Computed values

Compound  Case  Functional  Remark  Result
α-cristobalite SiO₂(101) with single silanols (one OH per surface Si) at 4.9 per nm²  reaction O-Mg(EtCp)* + O3 → O-Mg(EtCpO3)* (oxidant's insertion; following O-H* + Mg(EtCp)2 → O-Mg(EtCp)* + EtCpH; the grafted Mg is bonded to one O and one OH of the surface), slab model with a 1.63 nm² lateral cell  transition-state theory on r2SCAN+rVV10  not checked against measurements; one determinant describes ozone poorly  log10 of the rate constant of crossing the barrier in s⁻¹ (from the adsorbed state, 300 °C) 8.0; log10 of the rate constant of crossing the barrier in s⁻¹ (from the adsorbed state, 400 °C) 8.5
β-Si3N4(10-10) with 4.5 NH2 and 4.5 NH per nm²  etch step (*N)2SiF2 + HF(g) + HF(g) → (*N)SiF3 + *NH + HF(g) (HF breaking the Si-N back bond, with a second HF as the proton's relay; once the site has reacted with 1 HF), 1.32 nm² cell  transition-state theory on r2SCAN+rVV10  this method missed its lab check on barriers; a higher saddle may lie on the way; a proton is already shared or passed in the adsorbed state  log10 of the rate constant of crossing the barrier in s⁻¹ (from the adsorbed state, 25 °C) -22.0; log10 of the rate constant of crossing the barrier in s⁻¹ (from the adsorbed state, 250 °C) -7.1; log10 of the rate constant of crossing the barrier in s⁻¹ (from the adsorbed state, 600 °C) 0.8
otherwise Cl-covered Si(001)-2×1 with rebonded SB steps  reaction H* + H* → H2(g) (recombinative desorption) at two neighbouring rebonded atoms at a step's foot (Si-H and Ge-H), 4.73 nm² cell  transition-state theory on rev-vdW-DF2//r2SCAN+rVV10  r2SCAN+rVV10 missed its lab check on barriers  log10 of the rate constant of crossing the barrier in s⁻¹ (400 °C) 1.8; log10 of the rate constant of crossing the barrier in s⁻¹ (600 °C) 4.7; log10 of the rate constant of crossing the barrier in s⁻¹ (800 °C) 6.6; log10 of the rate constant of crossing the barrier in s⁻¹ (1000 °C) 7.8